Computed values

ZnGeTeO6 (space group P312) (at 600 K) was studied in DFT (r2SCAN), where its median heat-carrier MFP equals 8.9 nm, its thermal-conductivity-weighted median phonon group velocity equals 3.3 km/s and its median heat-carrier lifetime equals 2.9 ps.

trigonal MnHfBr₆ (space group #163) (at 300 K) was studied in r2SCAN+U+rVV10, where its median heat-carrier MFP equals 17 nm, its thermal-conductivity-weighted median phonon group velocity equals 1.4 km/s and its median heat-carrier lifetime equals 10 ps.

Within DFT (r2SCAN), half-Heusler TiIrSb (at 300 K) is found to have a median heat-carrier MFP of 87 nm, a thermal-conductivity-weighted median phonon group velocity of 2.5 km/s and a median heat-carrier lifetime of 34 ps.

Within r2SCAN+rVV10, defect chalcopyrite zinc gallium telluride (at 600 K) is found to have a median heat-carrier MFP of 44 nm, a thermal-conductivity-weighted median phonon group velocity of 1.7 km/s and a median heat-carrier lifetime of 21 ps.

Within DFT (r2SCAN), monoclinic LaMnOSe₂ (space group #12) (at 600 K) is found to have a median heat-carrier MFP of 7.4 nm, a thermal-conductivity-weighted median phonon group velocity of 2.2 km/s and a median heat-carrier lifetime of 3.2 ps.

tetragonal BiCrGeO₆ (space group #102) (at 600 K) was studied in r2SCAN+U, where its median heat-carrier MFP equals 34 nm, its thermal-conductivity-weighted median phonon group velocity equals 3.4 km/s and its median heat-carrier lifetime equals 9.0 ps.

orthorhombic CuHg₂AlTe₄ (space group #31) (at 300 K) was studied in r2SCAN+rVV10, where its median heat-carrier MFP equals 53 nm, its thermal-conductivity-weighted median phonon group velocity equals 1.4 km/s and its median heat-carrier lifetime equals 29 ps.

Zn4MnSe5 (space group R3m) (at 300 K) was studied in DFT (r2SCAN), where its median heat-carrier MFP equals 110 nm, its thermal-conductivity-weighted median phonon group velocity equals 2.1 km/s and its median heat-carrier lifetime equals 45 ps.

Within r2SCAN+rVV10, orthorhombic CaYAgTe₂Se (space group #63) (at 300 K) is found to have a median heat-carrier MFP of 14 nm, a thermal-conductivity-weighted median phonon group velocity of 1.7 km/s and a median heat-carrier lifetime of 7.2 ps.

Within DFT (r2SCAN), kotoite (trimagnesium diborate) (at 600 K) is found to have a median heat-carrier MFP of 11 nm, a thermal-conductivity-weighted median phonon group velocity of 4.8 km/s and a median heat-carrier lifetime of 2.0 ps.

Within DFT (r2SCAN), hexagonal BaCa₂Y₆O₁₂ (space group #174) (at 600 K) is found to have a median heat-carrier MFP of 5.8 nm, a thermal-conductivity-weighted median phonon group velocity of 2.9 km/s and a median heat-carrier lifetime of 2.0 ps.

GaSnON (space group Pca21) (at 300 K) was studied in r2SCAN+rVV10, where its median heat-carrier MFP equals 270 nm, its thermal-conductivity-weighted median phonon group velocity equals 2.7 km/s and its median heat-carrier lifetime equals 94 ps.

monazite samarium orthophosphate (at 300 K) was studied in DFT (r2SCAN), where its median heat-carrier MFP equals 24 nm, its thermal-conductivity-weighted median phonon group velocity equals 2.8 km/s and its median heat-carrier lifetime equals 7.0 ps.

Within r2SCAN+rVV10, orthorhombic BaLaAgS₃ (space group #62) (at 600 K) is found to have a median heat-carrier MFP of 6.9 nm, a thermal-conductivity-weighted median phonon group velocity of 1.7 km/s and a median heat-carrier lifetime of 4.5 ps.

B11 TiCu (at 600 K) was studied in DFT (r2SCAN), where its median heat-carrier MFP equals 7.5 nm, its thermal-conductivity-weighted median phonon group velocity equals 2.7 km/s and its median heat-carrier lifetime equals 2.6 ps.

Within DFT (r2SCAN), rhombohedral manganese(II) carbodiimide (space group #166) (at 300 K) is found to have a median heat-carrier MFP of 15 nm, a thermal-conductivity-weighted median phonon group velocity of 3.5 km/s and a median heat-carrier lifetime of 4.0 ps.

Within DFT (r2SCAN), rhombohedral Mg₂NiCr₃S₈ (space group #166) (at 600 K) is found to have a median heat-carrier MFP of 22 nm, a thermal-conductivity-weighted median phonon group velocity of 3.4 km/s and a median heat-carrier lifetime of 5.4 ps.

Within r2SCAN+rVV10, NaNdSe2 (space group R-3m) (at 300 K) is found to have a median heat-carrier MFP of 20 nm, a thermal-conductivity-weighted median phonon group velocity of 1.8 km/s and a median heat-carrier lifetime of 11 ps.

hexagonal Ta₅N₆ (space group #193) (at 600 K) was studied in DFT (r2SCAN), where its median heat-carrier MFP equals 16 nm, its thermal-conductivity-weighted median phonon group velocity equals 2.5 km/s and its median heat-carrier lifetime equals 7.4 ps.

hexagonal MgMoN₂ (space group #194) (at 300 K) was studied in DFT (r2SCAN), where its median heat-carrier MFP equals 84 nm, its thermal-conductivity-weighted median phonon group velocity equals 5.0 km/s and its median heat-carrier lifetime equals 17 ps.

PaOI2 (space group R3m) (at 600 K) was studied in r2SCAN+rVV10, where its median heat-carrier MFP equals 13 nm, its thermal-conductivity-weighted median phonon group velocity equals 1.9 km/s and its median heat-carrier lifetime equals 6.1 ps.

orthorhombic-I zirconium oxide (at 300 K) was studied in DFT (r2SCAN), where its median heat-carrier MFP equals 46 nm, its thermal-conductivity-weighted median phonon group velocity equals 3.8 km/s and its median heat-carrier lifetime equals 10 ps.

monoclinic Na₂PdP₂O₇ (space group #15) (at 300 K) was studied in DFT (r2SCAN), where its median heat-carrier MFP equals 18 nm, its thermal-conductivity-weighted median phonon group velocity equals 2.3 km/s and its median heat-carrier lifetime equals 7.1 ps.

chalcopyrite cadmium silicon diarsenide (at 600 K) was studied in DFT (r2SCAN), where its median heat-carrier MFP equals 100 nm, its thermal-conductivity-weighted median phonon group velocity equals 2.3 km/s and its median heat-carrier lifetime equals 36 ps.

Within DFT (r2SCAN), alpha-magnesium sulphate (at 600 K) is found to have a median heat-carrier MFP of 7.2 nm, a thermal-conductivity-weighted median phonon group velocity of 3.6 km/s and a median heat-carrier lifetime of 2.0 ps.

rhombohedral MgNiMn₃O₈ (space group #166) (at 300 K) was studied in r2SCAN+U, where its median heat-carrier MFP equals 64 nm, its thermal-conductivity-weighted median phonon group velocity equals 4.3 km/s and its median heat-carrier lifetime equals 12 ps.

Within r2SCAN+U, Cs2NaMnF6 (space group C2/m) (at 300 K) is found to have a median heat-carrier MFP of 13 nm, a thermal-conductivity-weighted median phonon group velocity of 1.9 km/s and a median heat-carrier lifetime of 6.7 ps.

Within DFT (r2SCAN), ZrRuTe (space group F-43m) (at 600 K) is found to have a median heat-carrier MFP of 25 nm, a thermal-conductivity-weighted median phonon group velocity of 2.7 km/s and a median heat-carrier lifetime of 7.4 ps.

Within DFT (r2SCAN), tetragonal InGeNbO₆ (space group #102) (at 300 K) is found to have a median heat-carrier MFP of 46 nm, a thermal-conductivity-weighted median phonon group velocity of 3.5 km/s and a median heat-carrier lifetime of 11 ps.

Within DFT (r2SCAN), rhombohedral Al₆Ge₅ (space group #167) (at 600 K) is found to have a median heat-carrier MFP of 73 nm, a thermal-conductivity-weighted median phonon group velocity of 3.0 km/s and a median heat-carrier lifetime of 20 ps.

Within DFT (r2SCAN), LaMg2ZnP3 (space group P63/mmc) (at 600 K) is found to have a median heat-carrier MFP of 19 nm, a thermal-conductivity-weighted median phonon group velocity of 2.9 km/s and a median heat-carrier lifetime of 6.1 ps.

Within DFT (r2SCAN), primitive-mixed CuAu copper zinc tin sulfide (at 300 K) is found to have a median heat-carrier MFP of 170 nm, a thermal-conductivity-weighted median phonon group velocity of 2.6 km/s and a median heat-carrier lifetime of 69 ps.